DFT results

With r2SCAN with a full core hole, we obtain for an O atom (neighbours Zn at 1.98 Å (which has 4 O), In at 2.08 Å (5 O), In at 2.13 Å (4 O), Ga at 2.32 Å (4 O); 2.23 Å from the defect) at an O vacancy (charge 0; the missing O was bonded to 1 In, 2 Ga and 1 Zn; nearest metals Ga at 1.5 Å, Ga at 1.7 Å, Zn at 2.2 Å, In at 2.4 Å and Ga at 3.5 Å) in amorphous form of InGaZnO$_{4}$ (1 eV broadening, energy scale calibrated to ZnO's measured peak) (remark: not checked against measurements; a learned potential made the glass) a peak absorption cross section at the oxygen K edge (1st peak out of 3) of 1.12 Mb, an O K-edge XANES peak height (absolute cross section, 2nd of 3 peaks) of 0.72 Mb and an O K-edge absorption cross section at the 3rd of 3 peaks of 0.56 Mb.